{"compound": "La2PdZn4Ga3", "space_group": "No. 115", "method": "r2SCAN meta-GGA", "electrons per atom (filled shells, Zn 3d)": 9.9, "band centre from the Fermi level (filled shells, Zn 3d) [eV]": -7.45, "electrons per atom (filled shells, Ga 4s)": 1.4, "band centre from the Fermi level (filled shells, Ga 4s) [eV]": -6.49, "electrons per atom (filled shells, Ga 4p)": 2.9, "band centre from the Fermi level (filled shells, Ga 4p) [eV]": -2.42}
{"compound": "C4H12CuN10O8", "space_group": "No. 14", "method": "r²SCAN+rVV10", "electrons per atom (filled shells, Cu 3d)": 9.3, "band centre from the valence band top (filled shells, Cu 3d) [eV]": -2.36, "electrons per atom (filled shells, C 2p)": 2.1, "band centre from the valence band top (filled shells, C 2p) [eV]": -5.98, "electrons per atom (filled shells, O 2p)": 4.4, "band centre from the valence band top (filled shells, O 2p) [eV]": -4.21}
{"compound": "Mg8PdAu2", "space_group": "No. 12", "method": "r2SCAN meta-GGA", "electrons per atom (filled shells, Pd 4d)": 9.7, "band centre from the Fermi level (filled shells, Pd 4d) [eV]": -3.29, "electrons per atom (filled shells, Au 5d)": 9.8, "band centre from the Fermi level (filled shells, Au 5d) [eV]": -5.26}
{"compound": "LaCuAuSn2", "space_group": "No. 129", "method": "r2SCAN meta-GGA", "electrons per atom (filled shells, Au 5d)": 9.6, "band centre from the Fermi level (filled shells, Au 5d) [eV]": -4.95, "electrons per atom (filled shells, Sn 5s)": 1.5, "band centre from the Fermi level (filled shells, Sn 5s) [eV]": -7.68, "electrons per atom (filled shells, Sn 5p)": 3.0, "band centre from the Fermi level (filled shells, Sn 5p) [eV]": -3.07}
{"compound": "PrPdHg", "space_group": "P-62m", "method": "r2SCAN meta-GGA", "electrons per atom (filled shells, Pr 5d)": 2.3, "band centre from the Fermi level (filled shells, Pr 5d) [eV]": -2.27, "electrons per atom (filled shells, Pd 4d)": 9.4, "band centre from the Fermi level (filled shells, Pd 4d) [eV]": -3.09, "electrons per atom (filled shells, Hg 5d)": 9.9, "band centre from the Fermi level (filled shells, Hg 5d) [eV]": -7.69}
{"compound": "EuNi2Ge2", "space_group": "No. 139", "method": "r2SCAN meta-GGA", "electrons per atom (filled shells, Eu 5d)": 1.9, "band centre from the Fermi level (filled shells, Eu 5d) [eV]": -3.54, "electrons per atom (filled shells, Eu 4f)": 6.7, "band centre from the Fermi level (filled shells, Eu 4f) [eV]": -0.37, "electrons per atom (filled shells, Ni 3d)": 8.9, "band centre from the Fermi level (filled shells, Ni 3d) [eV]": -2.03}
{"compound": "Na3YSb2Te6", "space_group": "No. 12", "method": "r²SCAN+rVV10", "electrons per atom (filled shells, Y 4d)": 1.8, "electrons per atom (filled shells, Sb 5s)": 2.0, "band centre from the valence band top (filled shells, Sb 5s) [eV]": -8.46, "electrons per atom (filled shells, Sb 5p)": 2.6, "electrons per atom (filled shells, Te 5s)": 1.8, "band centre from the valence band top (filled shells, Te 5s) [eV]": -10.63}
{"compound": "Zr2TiNi2", "space_group": "No. 127", "method": "r2SCAN meta-GGA", "electrons per atom (filled shells, Zr 4d)": 3.3, "band centre from the Fermi level (filled shells, Zr 4d) [eV]": -2.14, "electrons per atom (filled shells, Ti 3d)": 2.7, "band centre from the Fermi level (filled shells, Ti 3d) [eV]": -1.29, "electrons per atom (filled shells, Ni 3d)": 8.8, "band centre from the Fermi level (filled shells, Ni 3d) [eV]": -2.41}
{"compound": "CsRb4CuP2", "space_group": "P63/mmc", "method": "r²SCAN+rVV10", "electrons per atom (filled shells, Cs 5p)": 5.9, "band centre from the valence band top (filled shells, Cs 5p) [eV]": -10.12, "electrons per atom (filled shells, Rb 4p)": 6.0, "band centre from the valence band top (filled shells, Rb 4p) [eV]": -12.58, "electrons per atom (filled shells, Cu 3d)": 9.8, "band centre from the valence band top (filled shells, Cu 3d) [eV]": -2.19}
{"compound": "YCu2Ge2", "space_group": "No. 129", "method": "r2SCAN meta-GGA", "electrons per atom (filled shells, Y 4d)": 2.2, "band centre from the Fermi level (filled shells, Y 4d) [eV]": -2.77, "electrons per atom (filled shells, Cu 3d)": 9.7, "band centre from the Fermi level (filled shells, Cu 3d) [eV]": -3.69, "electrons per atom (filled shells, Ge 4s)": 1.5, "band centre from the Fermi level (filled shells, Ge 4s) [eV]": -8.99}
{"compound": "C9H7BrN2O", "space_group": "P21/c", "method": "r²SCAN+rVV10", "electrons per atom (filled shells, C 2p)": 2.7, "band centre from the valence band top (filled shells, C 2p) [eV]": -4.87, "electrons per atom (filled shells, H 1s)": 0.7, "band centre from the valence band top (filled shells, H 1s) [eV]": -5.54, "electrons per atom (filled shells, O 2p)": 4.6, "band centre from the valence band top (filled shells, O 2p) [eV]": -3.34}
{"compound": "Yb2Be2NiSi2O10", "space_group": "P21/c", "method": "r²SCAN+U", "electrons per atom (filled shells, Si 3p)": 0.9, "band centre from the valence band top (filled shells, Si 3p) [eV]": -5.11, "electrons per atom (filled shells, O 2p)": 5.1, "band centre from the valence band top (filled shells, O 2p) [eV]": -3.26}
{"compound": "CH3Br", "space_group": "No. 36", "method": "r²SCAN+rVV10", "electrons per atom (filled shells, C 2p)": 3.3, "band centre from the valence band top (filled shells, C 2p) [eV]": -4.28, "electrons per atom (filled shells, H 1s)": 0.7, "band centre from the valence band top (filled shells, H 1s) [eV]": -5.67, "electrons per atom (filled shells, Br 4p)": 5.2, "band centre from the valence band top (filled shells, Br 4p) [eV]": -1.21}
{"compound": "NbV2Ga", "space_group": "No. 123", "method": "r2SCAN meta-GGA", "electrons per atom (filled shells, Nb 4d)": 4.4, "band centre from the Fermi level (filled shells, Nb 4d) [eV]": -2.30, "electrons per atom (filled shells, V 3d)": 3.9, "band centre from the Fermi level (filled shells, V 3d) [eV]": -1.84, "electrons per atom (filled shells, Ga 4s)": 1.2, "band centre from the Fermi level (filled shells, Ga 4s) [eV]": -7.03}
{"compound": "SrEuMnSe3", "space_group": "No. 63", "method": "r²SCAN+rVV10", "electrons per atom (filled shells, Eu 5d)": 1.6, "electrons per atom (filled shells, Eu 4f)": 6.9, "band centre from the valence band top (filled shells, Eu 4f) [eV]": -0.09, "electrons per atom (filled shells, Mn 3d)": 5.4, "band centre from the valence band top (filled shells, Mn 3d) [eV]": -4.08, "electrons per atom (filled shells, Se 4p)": 4.9}
{"compound": "TmCo2B2C", "space_group": "No. 139", "method": "r2SCAN meta-GGA", "electrons per atom (filled shells, Tm 5d)": 1.9, "band centre from the Fermi level (filled shells, Tm 5d) [eV]": -3.99, "electrons per atom (filled shells, Co 3d)": 7.8, "band centre from the Fermi level (filled shells, Co 3d) [eV]": -2.14, "electrons per atom (filled shells, B 2p)": 2.6, "band centre from the Fermi level (filled shells, B 2p) [eV]": -4.49}
{"compound": "HfTiW", "space_group": "No. 74", "method": "r2SCAN meta-GGA", "electrons per atom (filled shells, Hf 5d)": 3.0, "band centre from the Fermi level (filled shells, Hf 5d) [eV]": -1.20, "electrons per atom (filled shells, Ti 3d)": 2.9, "band centre from the Fermi level (filled shells, Ti 3d) [eV]": -1.17, "electrons per atom (filled shells, W 5d)": 5.2, "band centre from the Fermi level (filled shells, W 5d) [eV]": -1.72}
{"compound": "V5Zn2Ga2", "space_group": "C2/m", "method": "r2SCAN meta-GGA", "electrons per atom (filled shells, Ga 4p)": 2.9, "band centre from the Fermi level (filled shells, Ga 4p) [eV]": -3.18}
{"compound": "KMoO(P2O7)", "space_group": "P21/c", "method": "r²SCAN+U", "electrons per atom (filled shells, O 2p)": 5.0, "band centre from the valence band top (filled shells, O 2p) [eV]": -3.70}
{"compound": "VSbO2", "space_group": "No. 12", "method": "r²SCAN+U", "electrons per atom (filled shells, V 3d)": 3.2, "band centre from the Fermi level (filled shells, V 3d) [eV]": -2.74, "electrons per atom (filled shells, Sb 5s)": 1.8, "band centre from the Fermi level (filled shells, Sb 5s) [eV]": -8.84, "electrons per atom (filled shells, Sb 5p)": 2.4, "band centre from the Fermi level (filled shells, Sb 5p) [eV]": -4.54}
{"compound": "CoFeRhO4", "space_group": "No. 91", "method": "r²SCAN+U", "electrons per atom (filled shells, Co 3d)": 7.2, "band centre from the valence band top (filled shells, Co 3d) [eV]": -3.49, "electrons per atom (filled shells, Fe 3d)": 5.7, "band centre from the valence band top (filled shells, Fe 3d) [eV]": -6.75, "electrons per atom (filled shells, Rh 4d)": 7.3, "band centre from the valence band top (filled shells, Rh 4d) [eV]": -2.41}
{"compound": "VHTe2", "space_group": "No. 160", "method": "r²SCAN+rVV10", "electrons per atom (filled shells, Te 5p)": 4.2, "band centre from the valence band top (filled shells, Te 5p) [eV]": -2.67}
{"compound": "La2Pt3GaGe4", "space_group": "No. 115", "method": "r2SCAN meta-GGA", "electrons per atom (filled shells, La 5d)": 2.1, "band centre from the Fermi level (filled shells, La 5d) [eV]": -2.81, "electrons per atom (filled shells, La 4f)": 0.2, "band centre from the Fermi level (filled shells, La 4f) [eV]": -1.94, "electrons per atom (filled shells, Pt 5d)": 8.9, "band centre from the Fermi level (filled shells, Pt 5d) [eV]": -3.92}
{"compound": "AgHg2GaTe4", "space_group": "No. 121", "method": "r²SCAN+rVV10", "electrons per atom (filled shells, Ag 4d)": 9.9, "band centre from the valence band top (filled shells, Ag 4d) [eV]": -3.87, "electrons per atom (filled shells, Hg 5d)": 10, "band centre from the valence band top (filled shells, Hg 5d) [eV]": -7.07, "electrons per atom (filled shells, Ga 4s)": 1.1, "band centre from the valence band top (filled shells, Ga 4s) [eV]": -7.40}
{"compound": "CrFe", "space_group": "No. 129", "method": "r2SCAN meta-GGA", "electrons per atom (filled shells, Cr 3d)": 5.1, "band centre from the Fermi level (filled shells, Cr 3d) [eV]": -2.75, "electrons per atom (filled shells, Fe 3d)": 6.7, "band centre from the Fermi level (filled shells, Fe 3d) [eV]": -2.99}
{"compound": "Ce4PaS10", "space_group": "No. 87", "method": "r2SCAN meta-GGA", "electrons per atom (filled shells, Ce 5d)": 2.0, "electrons per atom (filled shells, Ce 4f)": 1.1, "band centre from the Fermi level (filled shells, Ce 4f) [eV]": -1.32, "electrons per atom (filled shells, Pa 6d)": 2.6, "electrons per atom (filled shells, Pa 5f)": 1.7, "band centre from the Fermi level (filled shells, Pa 5f) [eV]": -2.10}
{"compound": "C14H8N6S2", "space_group": "No. 2", "method": "r²SCAN+rVV10", "electrons per atom (filled shells, C 2p)": 2.7, "band centre from the valence band top (filled shells, C 2p) [eV]": -5.18, "electrons per atom (filled shells, H 1s)": 0.7, "band centre from the valence band top (filled shells, H 1s) [eV]": -5.93, "electrons per atom (filled shells, N 2p)": 3.6, "band centre from the valence band top (filled shells, N 2p) [eV]": -3.66}
{"compound": "C24H16F4N2O4", "space_group": "P-1", "method": "r²SCAN+rVV10", "electrons per atom (filled shells, C 2p)": 2.7, "band centre from the valence band top (filled shells, C 2p) [eV]": -4.72, "electrons per atom (filled shells, H 1s)": 0.7, "band centre from the valence band top (filled shells, H 1s) [eV]": -5.65, "electrons per atom (filled shells, O 2p)": 4.7, "band centre from the valence band top (filled shells, O 2p) [eV]": -3.03}
{"compound": "K2Po(OH)6", "space_group": "No. 148", "method": "r2SCAN meta-GGA", "electrons per atom (filled shells, H 1s)": 0.3, "band centre from the valence band top (filled shells, H 1s) [eV]": -6.15}
{"compound": "Y2ZrGe2", "space_group": "No. 127", "method": "r2SCAN meta-GGA", "electrons per atom (filled shells, Y 4d)": 2.1, "band centre from the Fermi level (filled shells, Y 4d) [eV]": -1.93, "electrons per atom (filled shells, Zr 4d)": 3.0, "band centre from the Fermi level (filled shells, Zr 4d) [eV]": -1.28, "electrons per atom (filled shells, Ge 4s)": 1.3, "band centre from the Fermi level (filled shells, Ge 4s) [eV]": -8.60}
{"compound": "PtAu2In2Bi2", "space_group": "C2/m", "method": "r²SCAN+rVV10", "electrons per atom (filled shells, In 5p)": 1.9, "band centre from the Fermi level (filled shells, In 5p) [eV]": -3.66, "electrons per atom (filled shells, Bi 6s)": 1.8, "band centre from the Fermi level (filled shells, Bi 6s) [eV]": -11.01, "electrons per atom (filled shells, Bi 6p)": 3.2, "band centre from the Fermi level (filled shells, Bi 6p) [eV]": -3.16}
{"compound": "Rb2CuVBr6", "space_group": "No. 164", "method": "r²SCAN+U+rVV10", "electrons per atom (filled shells, Br 4p)": 5.5, "band centre from the Fermi level (filled shells, Br 4p) [eV]": -3.22}